First-principles data

At the r2SCAN on HSE06 geometries level, Y on Al's site next to a vacancy of Al in wurtzite AlN [P63mc] (charge 0, spin 3/2, about Cs symmetry) shows a net unpaired spin on all aluminum atoms combined of 0.01 electrons, a net unpaired spin on all nitrogen atoms combined of 2.99 electrons and a net unpaired spin on all yttrium atoms combined of 0.00 electrons.
At the r2SCAN on HSE06 geometries level, the C–Zr complex (C_Al–Zr_Al) in α-Al2O3 [No. 167] (q = -1, S = 1/2, approximately C1 symmetry) (remark: this charge is never the stable one) shows a net unpaired spin on all aluminum atoms combined of 0.02 electrons, a net unpaired spin on all carbon atoms combined of 0.68 electrons, a net unpaired spin on all oxygen atoms combined of 0.21 electrons and a net unpaired spin on all zirconium atoms combined of 0.09 electrons.